DFT results

Calculations on a near-interface hydrogen interstitial in a-Al$_{2}$O$_{3}$/bixbyite-In$_{2}$O$_{3}$(001) (0.6 Å from interface 2 in a-Al$_{2}$O$_{3}$, bonded to 1 O for q = +1 and to 2 Al for q = -1) with TASK (remark: one site in one model; a metastable level in HSE06; its depth differs with its charge; the same calculation in HSE06 missed its lab check) yield an E(0/-1) − E$_{V}$ in bixbyite In$_{2}$O$_{3}$ of 1.44 eV.